Computed values

DFT (r2SCAN) gives trigonal Mg<sub>2</sub>Al<sub>7</sub> [P-31m] a spectral reflectance R(λ) at 450 nm of 87 %, a spectral reflectance R(λ) at 550 nm of 88 %, a spectral reflectance R(λ) at 633 nm of 87 % and a spectral reflectance R(λ) at 650 nm of 87 %.